Simulation summary

Q: What does r2SCAN give for KBBr<sub>3</sub> (space group P2<sub>1</sub>/c)?
A: The crystal density is 3.34 g/cc, the formation energy with respect to competing phases is 29 meV per atom and the cohesive energy (E<sub>coh</sub>) is 3.33 eV/atom.

Q: What does PBEsol give for Nb4CoSi (space group P4/mcc)?
A: The crystal density is 8.14 g/cc, the formation energy with respect to competing phases is 28 meV per atom and the density of states at the Fermi level is 0.95 per eV per atom.

Task: estimate the r2SCAN result for Mn<sub>2</sub>RaSb<sub>2</sub> (space group P-3m1).
Answer: crystal density 6.09 g/cc, formation energy with respect to competing phases 84 meV per atom and cohesive energy (E<sub>coh</sub>) 3.23 eV/atom

Q: What does r2SCAN+rVV10 give for BiHgRb (space group P6<sub>3</sub>/mmc)?
A: The crystal density is 7.14 g/cc, the formation energy with respect to competing phases is -23 meV per atom, the cohesive energy (E<sub>coh</sub>) is 1.75 eV/atom and the density of states at the Fermi level is 0.06 per eV per atom.

Task: estimate the r2SCAN+U result for ZnMnTi2O6 (space group R-3).
Answer: crystal density 4.88 g/cc and formation energy with respect to competing phases 7 meV per atom

Task: estimate the r2SCAN+rVV10 result for chalcopyrite ZnSiAs2 (space group I-42d).
Answer: crystal density 4.75 g/cc, formation energy with respect to competing phases -111 meV per atom and cohesive energy (E<sub>coh</sub>) 3.42 eV/atom
In the lab, it shows a density of 4.7 g/cm³ (chalcopyrite).

Task: estimate the r2SCAN+U result for VNiO<sub>4</sub> (space group C2/m).
Answer: crystal density 4.31 g/cc and formation energy with respect to competing phases 117 meV per atom

Q: What does r2SCAN+U give for CaVSi2O6 (space group C2/c)?
A: The crystal density is 3.57 g/cc and the formation energy with respect to competing phases is -10 meV per atom.